Simulation summary

crystal  space group  system  theory  remark  result
rutile SnO2  -  Os substituting for Sn (OsSn), charge +3, spin 1/2, about D2h symmetry, nucleus: Os with 6 O at 1.85 to 1.89 Å, part of the defect and with the most spin  hybrid DFT (HSE06)  transition-metal guests' couplings missed their lab check; much of the isotropic part may be the PAW potential's error; the PAW potential made test molecules' isotropic parts too large; the orbital term is left out, and may be large; the isotropic part lacks core polarization; in a test radical the isotropic part was over 25% off the all-electron value  ¹⁸⁹Os isotropic hyperfine coupling constant -235 MHz
an O vacancy in amorphous In-Ti oxide (In:Ti = 5:1)  -  mean over sites, Fermi level at the conduction band minimum, against ½O2  HSE06 (relaxed in HSE06)  a learned potential made the glass; not checked against measurements; single trapped electrons weren't searched, and may be lower in hybrids; some of its traps are shallow in r2SCAN, and may ionise in a larger cell  formation energy of the defect in the 0 charge state 3.39 eV
FeAl  Pm-3m  [111] tensile deformation with full transverse and shear relaxation  DFT-PBEsol  -  Cauchy stress at 1% tensile strain 3.59 GPa; Cauchy stress at 2.5% tensile strain 8.39 GPa; Cauchy stress at 5% tensile strain 15.0 GPa; Cauchy stress at 7.5% tensile strain 20.2 GPa; Cauchy stress at 10% tensile strain 24.0 GPa; Cauchy stress at 12.5% tensile strain 26.8 GPa
Mn at the Σ9 (221)[1-10] symmetric tilt boundary in face-centred cubic Rh  -  sitting substitutionally on Rh positions, solute excess counted as 4.62 solute atoms per nm²  LDA + Landauer transport  the same calculation in r2SCAN missed its lab check on pure metals' clean boundaries; what a magnetic solute adds depends strongly on the functional; may not be converged  increase in resistance-area product over the clean boundary 0.106 fΩ m²; area-specific resistance 0.512 fΩ m²; mean electron reflectivity 53.5 %; G/A (Landauer) 1.045 ×10¹⁵ S/m²
amorphous In-Zn-O with In:Zn = 1:1  -  O atom (bonded to 4 In; 3.31 Å from the defect) at interstitial H (charge +1; as a hydroxyl; nearest metals In at 2.6 Å, In at 2.6 Å, In at 2.8 Å, Zn at 2.9 Å and Zn at 3.1 Å)  DFT (r2SCAN)  not checked against measurements; a learned potential made the glass; without the cell's charged background, about 0.2 eV higher per unit of positive charge; with the core hole its sign may differ  initial-state chemical shift of the O 1s binding energy from its mean in the defect-free film 0.12 eV; initial-state O 1s core-level shift (CLS) from the same atom's binding energy in the pristine structure 0.29 eV
WC  P-6m2  vacancy-mediated migration of Bi, on the C sublattice, in a pair with one C vacancy  optB86b-vdW on r2SCAN geometries  the same calculation in r2SCAN missed its lab check  activation energy of diffusion at a fixed vacancy concentration 3.72 eV
clean β-Si3N4(0001) surface  -  surface N atom (bonded to 2 Si, and to Sn of the adsorbate; 0.1 Å below the adsorbate-free surface's top heavy atom) beside intact adsorbed Sn(NMe2)4, adsorption density 0.67 nm⁻²  HSE06 ΔSCF on r2SCAN+rVV10 geometries  its lab check passed, but had no case like this; the surface is metastable, as it has a lower form  E_B(N 1s) (adsorbate-free surface E_vac = 0, calibrated to one experimental line) 402.94 eV; E_B(N 1s) − E_B(substrate N 1s) 0.28 eV
amorphous In-Ga-O with In:Ga = 1:5  -  O atom (bonded to 1 In and 2 Ga; 3.82 Å from the defect) at interstitial H (charge -1; as H on metal; nearest metals Ga at 1.6 Å, In at 2.3 Å, Ga at 3.0 Å, In at 3.1 Å and Ga at 3.2 Å)  DFT (r2SCAN)  not checked against measurements; a learned potential made the glass; usually not the lowest form at this charge; without the cell's charged background, about 0.2 eV higher per unit of positive charge; with the core hole its sign may differ  initial-state chemical shift of the O 1s binding energy from its mean in the defect-free film -0.63 eV; initial-state O 1s core-level shift (CLS) from the same atom's binding energy in the pristine structure 0.03 eV
RhAl  Pm-3m  Sc on Rh's site, rich limits set by the pure elements or spontaneous vacancies, ignoring other compounds  optB86b-vdW on r2SCAN geometries  not checked against measurements; may not be converged with the cell's size  solution energy of Sc under Rh-rich conditions, relative to bulk Sc 2.18 eV; solution energy of Sc under Al-rich conditions, relative to bulk Sc 0.44 eV
the reaction NH2* → NH* + H* on Al-terminated NiAl(100)  -  -  harmonic transition-state theory on rev-vdW-DF2  this method missed its lab check on barriers  decadic logarithm of the forward rate coefficient in s⁻¹ at 200 °C 1.5; decadic logarithm of the forward rate coefficient in s⁻¹ at 300 °C 3.6; decadic logarithm of the forward rate coefficient in s⁻¹ at 400 °C 5.1; common logarithm of the rate constant of the back reaction in s⁻¹ per site, at 300 °C and unit coverages 5.0
tetragonal P42/nmc HfO2 with La substituting 12.5% of the cation sites and charge-compensating vacancies on 3.12% of the O sites  -  +2% biaxial strain relative to the polar phase's (001) plane, lowest-energy orientation for this phase, one Hf28La4O62 SQS cell  DFT (LDA)  the same calculation in r2SCAN+rVV10 missed its lab check; the polar phase is strongly distorted; the tetragonal cell is distorted, and is tetragonal only on average  ΔE relative to the polar Pca2_1 film -21.5 meV per formula unit
fluorinated bixbyite In2O3(111) surface (3.4 bridging F/nm²)  -  O atom (in C5H7O2; bonded to C, and to In of the surface; one of 2 alike) of reacted acetylacetone (enol) (split into C5H7O2 (on In) and H (on O)), adsorption density 0.56 nm⁻²  r2SCAN on r2SCAN+rVV10 geometries  other products may be lower  net Bader charge of the oxygen atom in the ground state -1.23 e; final-state partial charge on O from Bader analysis, including the charge of the core hole -0.74 e; adsorbate Bader electron gain in the core-hole state (overstates charge transfer) 0.20; initial-state ΔBE(O 1s) range across like atoms (max − min) 0.11 eV
amorphous multicomponent oxide with In, Ga and Zn cations in a mole ratio of 1:1:4  -  O atom (neighbours Ga at 1.86 Å (which has 4 O), Zn at 2.07 Å (5 O), Zn at 2.09 Å (4 O), In at 2.25 Å (5 O)), defect-free quenched configuration #5  HSE06 ΔSCF on r2SCAN geometries  not checked against measurements; a learned potential made the glass  ΔE_B(O 1s) with respect to the pristine-film O average -0.06 eV
cubic Sc2O3  Ia-3  Al-vacancy pair (AlSc–VO), charge +2, on the Sc site with 6 O at 2.08 to 2.16 Å, atom: Al with 5 O at 1.82 to 1.95 Å, part of the defect  HSE06 ΔSCF on r2SCAN geometries  such values missed their lab check, which had only other elements  ΔE_B(Al 2p) relative to Al_Sc (q = 0) 0.48 eV
perovskite-type SrZrO3 in which 1 Sr are replaced by La and 1 Sr by K, per 8 formula units  -  most stable configuration found, stress-free, Pm symmetry, pseudocubic setting (a ≤ b ≤ c)  DFT-PBEsol  not checked against measurements  lattice constant a 4.087 Å; b 4.088 Å; length of lattice vector c 4.099 Å; V per formula unit 68.47 Å³; average bond angle at the anions bridging octahedra 155.5 deg; largest deviation of α, β or γ from 90° 0.5 deg
nitrogen vacancy (V_N) in the vicinity of the Si2N2O/Si(001) interface  -  depth 2.4 Å in a-Si2N2O from interface 1, site with 3 Si bonds, Fermi level at the Si valence-band maximum, referenced to N2 molecules  HISS  one site in one model; not checked against measurements  formation energy, charge state 0 4.52 eV; formation energy, charge state -1 5.61 eV
vanadium on Zr's site in free-standing monolayer ZrNCl (β)  -  -  dielectric-dependent range-separated hybrid r2SCAN  -  maximum stable defect charge q_max 1 e; smallest stable q (signed) -1 e
hydroxylated α-cristobalite SiO2(101) (single silanols, 4.9 OH/nm²)  -  reaction O-AlMe2* + MeNH2 → O-AlMe(NHMe)* + CH4 (co-reactant's ligand exchange; following O-H* + AlMe3 → O-AlMe2* + CH4; the grafted Al is bonded to one O and one OH of the surface), 1.63 nm² supercell  HSE06-D3(BJ)//r2SCAN+rVV10  not checked against measurements; includes a rearrangement of the surface  energy change on reactant adsorption (adsorbed minus separated) -1.19 eV
alpha-Al2O3  R-3c  Ta interstitial defect (Ta_{i}), total magnetic moment 1 μB for q = +4 and 0 μB for q = +3  HISS  the same atoms are lower as another defect; a lower electronic state was found; an unsure charge correction; such values missed their lab check  vertical optical emission energy, conduction band to defect, charge +4 before capture 2.48 eV; vertical optical transition energy for electron ionization at q = +3 6.62 eV; vertical emission energy for radiative hole capture at charge state +3 2.82 eV; optical ionization energy (vertical) for hole detrapping from charge +4 6.97 eV
unsupported (001) nanosheet comprising 6 cationic layers of m-ZrO2 (P21/c)  -  p(2×1), clean surfaces, 1 La on Zr sites plus 1 H interstitial per 54 Å², dopants one cation layer below the surface  r2SCAN+rVV10  not checked against measurements; the k-mesh can miss a band edge  dopant-side surface ionization potential 7.80 eV; ionization energy I of the face farther from the dopants 8.11 eV; depth of the conduction band minimum below the vacuum level of the face near the dopants 3.55 eV; electron affinity χ on the far side of the film 3.86 eV; calculated bandgap energy (counting any surface states) 4.26 eV
4H-SiC  P63mc  C on Si's site next to P on Si's site, 4H polytype, charge 0, spin 1/2, on the quasi-cubic site of Si and the quasi-cubic site of Si, about C1 symmetry  DD-PBE0 on HSE06 geometries  this charge is never the stable one  total spin population on the C atoms 0.73 electrons; total spin population on the P atoms 0.01 electrons; total spin population on the Si atoms 0.27 electrons
bare m-ZrO2(001) surface  -  ordered monolayer of the phosphonic acid C6H7O3P (R-PO(OH)2 → RPO3H* + H*, R = phenyl, H* on a surface anion), 2.48 molecules/nm², 2 per cell  rev-vdW-DF2  not checked against measurements; the surface may rebuild to a lower form; protons moved, so the layer isn't quite the equation's product; includes a rearrangement of the surface  energy change per molecule on reaction of the gas with the uncoated surface (negative if energy is released) -3.82 eV; area-normalized reaction energy with respect to the uncoated substrate and the vapor (negative values favorable) -9.5 eV/nm²
HfO2  Pca21  N-Ta pair (NO–TaHf), charge +1, spin 1/2, on the O site with 3 Hf at a mean 2.10 Å, about C1 symmetry, nucleus: N with 1 Ta at 2.00 Å and 2 Hf at 2.25 to 2.26 Å, part of the defect and with the most spin  hybrid DFT (HSE06)  the electron may be partly the host's own  ¹⁴N HFC principal value A_ii (lowest in magnitude) -15.2 MHz; intermediate-magnitude principal value of the ¹⁴N hyperfine tensor -16.3 MHz; largest-magnitude principal value of the ¹⁴N hyperfine tensor 95.4 MHz; core contribution to A_iso(¹⁴N) -38.0 MHz
gaseous LaCl3(PMe3)  -  name: trichloro(trimethylphosphine)lanthanum  ωB97M-V//ωB97X-D3(BJ)  not checked against measurements  vertical ionization potential 9.66 eV; adiabatic ionization energy 8.25 eV; E(neutral) − E(anion) with both at the neutral equilibrium geometry 0.14 eV; adiabatic electron affinity (AEA) 0.67 eV; vertical electron detachment energy of the anion 1.07 eV
glassy MgSiO3  -  reaction Mg-O + HCl → Mg-Cl + H-O of one molecule with one Mg-O bond, reaction at one typical 1.92 Å bond, where the attacked Mg has 6 O ligands and the departing O binds 1 Si and 2 Mg at 127° and 128° to that bond  r2SCAN+rVV10  a learned potential made the glass; other bonds change too; the molecule falls apart with no barrier; includes a lasting rearrangement of the glass  zero-point energy correction to the reaction energy (relative to the free gas and the empty glass) 0.15 eV
SiO2-covered Si(001)  -  O atom (bonded to 2 Si at 1.59 to 1.63 Å with an angle of 143°; 3.9 Å from the defect's centre; 0.2 Å into the Si from the interface) at C on Si's site with added H (charge -1; 3.8 Å into the Si from the interface) in a stack  r2SCAN ΔSCF on HSE06 geometries  atoms' shifts narrowly missed their lab check; one small model of the interface; includes this model's interface dipole  O 1s binding energy shift relative to the average inside the defect-free amorphous SiO2 -1.65 eV
Si(111) with a single hydrogen atom chemisorbed on each first-layer silicon atom  -  etch step (*Si)3Si(OH) + H2O(g) + NH3(g) → (*Si)2Si(OH)2 + *SiH + NH3(g) (H2O breaking the Si-Si back bond, with NH3 as the proton's relay), 1.15 nm² surface cell  HSE06-D3(BJ)//r2SCAN+rVV10 with a ωB97M-V cluster correction  r2SCAN+rVV10 missed its lab check on barriers; a higher saddle may lie on the way; the saddle covers only part of the step  ΔE‡ relative to the adsorbed reactants 2.28 eV; relative TS energy (separated reactants = 0) 1.39 eV; reverse activation energy relative to the adsorbed products 1.80 eV
silicon dangling bond with two Si neighbors and one O neighbor, near the interface between Si(001) and HfO2  -  0.6 Å into the Si from interface 2, the lower (001) face of Si against HfO2, total charge 0, reaction: among the atoms of Si• + HF, a step that breaks Hf-F and O-Hf and forms Si-F  HISS  one path at one site in one model; a more direct path may be much lower; the reactants have a lower arrangement; not checked against measurements  E_a (forward) 0.55 eV
bond scission SiH2I2* → SiH2I* + I* on Ni/Si-terminated NiSi(111) bearing 1.9 coadsorbed dimethylaminopropoxide (dmap) per nm²  -  1.54 nm² cell, dmap: 1-dimethylamino-2-propoxide  optB88-vdW//rev-vdW-DF2  not checked against measurements; the layer has a lower arrangement that the search missed  reaction energy at infinite separation of the adsorbed species -1.55 eV
reaction 3/2 [RhCl3]2(g) + 7/2 Si2H6(g) → Rh3Si4(s) + 3 SiHCl3(g) + 9 H2(g)  -  -  optB88-vdW//rev-vdW-DF2  this method missed its lab check, putting depositions too far uphill  electronic energy of reaction -17.46 eV; reaction free energy ΔG(T = 200 °C, p_i = 1 bar for each gas) -20.75 eV; reaction free energy ΔG(T = 300 °C, p_i = 1 bar for each gas) -21.35 eV; reaction free energy ΔG(T = 400 °C, p_i = 1 bar for each gas) -21.97 eV
Si-Si scission by OH⁻(aq) (Si model cluster: SiF3-Si(SiH3)3)  -  3 extra explicit H2O, [etchant] = 1 M, associative pathway  PBE0-D3(BJ)/SMD//B3LYP-D4  this method missed its lab check; the change with temperature is unreliable  log10 of the Eyring rate constant per bond (s⁻¹) at 80 °C and 1 M etchant 5.6
In0.5Ga0.5P(001)-2x2 covered with H  -  band of the bend of PH bonded to Ga, In and P (the lower in wavenumber of 2 such; one mode per cell) at the reacting site before the step Zn(CH3)2(g) + H* → ZnCH3* + CH4(g) (at a surface P atom; with one H on each dimer), cell area 1.3 nm²  rev-vdW-DF2  not checked against measurements  absolute IR intensity A per cell (E-field perpendicular to the surface) 0.0 km/mol